First-principles data

crystal  symmetry  method  remark  formation energy from the elements [eV atom⁻¹]  measured
Au₄PtSc₅  P4/mmm  PET-OMat-S (machine-learned potential)  -  -0.9  -
S₂Zr  Fd3̄m  MACE-MPA-0+D3(BJ) (machine-learned potential)  -  -1.6  S2Zr (hexagonal, P-3m1): formation enthalpy = -577.4 kJ/mol (298 K)
ZrTa3Pt2Ge4  Cm  r²SCAN  -  -0.4  -
Ti4CuTe8  F-43m  vdW-DF-C09  doubtful: it includes the strain energy of another functional's geometry  -0.6  -